PBEsol run on Mg_5 on clean monoclinic HfO₂(-111), lowest form found, unreacted with the surface (remark: the same calculation in r2SCAN+rVV10 missed its lab check; rests on an intact structure that is metastable against reacting with the surface; a cluster changed between flat and heaped in this method) finished: binding energy per atom against isolated adatoms (positive if bound) = 0.34 eV, energy to detach one atom as an isolated adatom = 0.62 eV
rev-vdW-DF2 run on 2-atom cluster of iron on an α-cristobalite SiO₂(101) slab terminated with 4.9 single silanols nm⁻², lowest form found, unreacted with the surface (remark: the same calculation in r2SCAN+rVV10 missed its lab check; rests on an intact structure that is metastable against reacting with the surface) finished: binding energy per atom against isolated adatoms (positive if bound) = 1.09 eV, energy to detach one atom as an isolated adatom = 2.19 eV, energy per atom relative to the bulk metal = 3.28 eV, binding energy per atom against free atoms (positive if bound) = 1.75 eV
rev-vdW-DF2 run on 2-atom Pd cluster on clean Ge(100), p(2×2) asymmetric-dimer reconstruction, lowest form found, including any reaction with the surface (remark: the same calculation in r2SCAN+rVV10 missed its lab check; an atom lies within the surface; the lowest form lies wholly beneath the top layer; it reacts with the surface, and a lower structure may well be missing) finished: binding energy per atom against isolated adatoms (positive if bound) = -0.11 eV, energy per atom relative to the bulk metal = -0.01 eV, binding energy per atom against free atoms (positive if bound) = 4.03 eV
HSE06+D3(BJ)//r²SCAN+rVV10 run on 1T-PtSe₂-monolayer-supported Bi4 cluster, lowest form found, unreacted with the surface (remark: the same calculation in r2SCAN+rVV10 missed its lab check) finished: binding energy per atom against isolated adatoms (positive if bound) = 1.56 eV, binding energy per atom against free atoms (positive if bound) = 2.41 eV, energy to split into adsorbed clusters of 2 and 2 atoms = 2.72 eV